| Formula | System | Method | Remark | Result |
|---|---|---|---|---|
| GaN capped with Si3N4 on its polar surfaces | N vacancy (charge -1; 5.5 Å into the amorphous Si3N4 from the interface at the Ga face (0001) of GaN; nearest its centre are Si at 1.3 Å, N at 2.5 Å and N at 2.5 Å) in a stack | PBEsol on HSE06 geometries | atoms' shifts narrowly missed their lab check; one small model of the interface; includes a wider rearrangement of the stack; atoms move off their sites; a bond of the stack has broken | initial-state N 1s binding-energy shift caused by the defect (one atom 2.8 Å from the defect's centre, the higher in value of 2 sorts there) 0.07 eV; initial-state Si 2p binding-energy shift caused by the defect (one atom 2.9 Å from the defect's centre) 0.20 eV; initial-state N 1s binding-energy shift caused by the defect (one atom 3.1 Å from the defect's centre, the lower in value of 2 sorts there) -1.03 eV; initial-state N 1s binding-energy shift caused by the defect (one atom 3.1 Å from the defect's centre, the higher in value of 2 sorts there) -0.36 eV; initial-state N 1s binding-energy shift caused by the defect (one atom 3.2 Å from the defect's centre) -0.24 eV; initial-state N 1s binding-energy shift caused by the defect (one atom 3.3 Å from the defect's centre) -0.03 eV |
| monoclinic HfO2(010) slab contacted on both sides by TiN(001), with a surplus of 3.7 O atoms nm⁻² | O vacancy (2.0 Å into the monoclinic HfO2(010) from the electrode's outer plane; nearest its centre are Hf at 2.3 Å, Ti at 2.3 Å and Hf at 2.4 Å) in a stack | PBEsol on r2SCAN geometries | atoms' shifts narrowly missed their lab check; one small model of the interface; a lower structure may be missing | initial-state N 1s binding-energy shift caused by the defect (one atom 2.8 Å from the defect's centre, the lower in value of 2 sorts there) 0.10 eV; initial-state N 1s binding-energy shift caused by the defect (one atom 2.8 Å from the defect's centre, the higher in value of 2 sorts there) 0.20 eV; initial-state O 1s binding-energy shift caused by the defect (one atom 2.8 Å from the defect's centre) 0.23 eV; initial-state Hf 4f binding-energy shift caused by the defect (one atom 3.0 Å from the defect's centre) -0.14 eV; initial-state O 1s binding-energy shift caused by the defect (mean over 2 atoms 3.1 Å from the defect's centre) 0.13 eV; initial-state N 1s binding-energy shift caused by the defect (one atom 3.2 Å from the defect's centre, the lower in value of 2 sorts there) -0.01 eV |
| GaN capped with SiO2 on its polar surfaces | interstitial H (charge +1; 4.7 Å into the GaN from the interface at the Ga face (0001) of GaN; nearest its centre are H at 0.0 Å, N at 1.0 Å and Ga at 2.0 Å) in a stack | PBEsol on HSE06 geometries | atoms' shifts narrowly missed their lab check; one small model of the interface | initial-state N 1s binding-energy shift caused by the defect (one atom 3.2 Å from the defect's centre) 0.31 eV; initial-state Ga 2p binding-energy shift caused by the defect (one atom 3.3 Å from the defect's centre) 0.32 eV; initial-state N 1s binding-energy shift caused by the defect (one atom 3.4 Å from the defect's centre) 0.32 eV; initial-state Ga 2p binding-energy shift caused by the defect (one atom 3.6 Å from the defect's centre) 0.31 eV |
| Al2O3 on Al0.25Ga0.75N(0001) | O vacancy with added 2 F (charge 0; 1.2 Å into the amorphous Al2O3 from the interface at the N face (000-1) of Al0.25Ga0.75N; nearest its centre are F at 1.0 Å, F at 1.2 Å and Al at 1.7 Å) in a stack | PBEsol on HSE06 geometries | atoms' shifts narrowly missed their lab check; one small model of the interface; the glass has partly ordered | initial-state N 1s binding-energy shift caused by the defect (one atom 4.0 Å from the defect's centre) -0.03 eV |
| SiO2 with an underlying Si3N4 layer | O vacancy (charge 0; 1.4 Å into the amorphous SiO2 from the interface; nearest its centre are N at 0.1 Å, Si at 1.6 Å and Si at 1.7 Å) in a stack | PBEsol on HSE06 geometries | atoms' shifts narrowly missed their lab check; one small model of the interface; atoms move off their sites | initial-state N 1s binding-energy shift caused by the defect (one atom 0.1 Å from the defect's centre) -1.10 eV; initial-state Si 2p binding-energy shift caused by the defect (one atom 1.6 Å from the defect's centre) -0.82 eV; initial-state Si 2p binding-energy shift caused by the defect (one atom 1.7 Å from the defect's centre) -0.36 eV; initial-state O 1s binding-energy shift caused by the defect (one atom 2.7 Å from the defect's centre, the lower in value of 2 sorts there) -0.31 eV; initial-state O 1s binding-energy shift caused by the defect (one atom 2.7 Å from the defect's centre, the higher in value of 2 sorts there) 2.28 eV; initial-state N 1s binding-energy shift caused by the defect (one atom 2.7 Å from the defect's centre) -0.26 eV |
| Si(001) with an overlayer of Si3N4 | interstitial H (charge -1; 1.1 Å into the amorphous Si3N4 from the interface; nearest its centre are H at 0.0 Å, Si at 1.5 Å and Si at 2.2 Å) in a stack | PBEsol on HSE06 geometries | atoms' shifts narrowly missed their lab check; one small model of the interface | initial-state N 1s binding-energy shift caused by the defect (one atom 2.5 Å from the defect's centre) -0.29 eV; initial-state N 1s binding-energy shift caused by the defect (one atom 2.6 Å from the defect's centre) -0.39 eV; initial-state Si 2p binding-energy shift caused by the defect (one atom 2.8 Å from the defect's centre) -0.25 eV; initial-state Si 2p binding-energy shift caused by the defect (one atom 2.9 Å from the defect's centre) -0.48 eV; initial-state N 1s binding-energy shift caused by the defect (one atom 3.1 Å from the defect's centre) -0.28 eV; initial-state Si 2p binding-energy shift caused by the defect (one atom 3.1 Å from the defect's centre) -0.41 eV |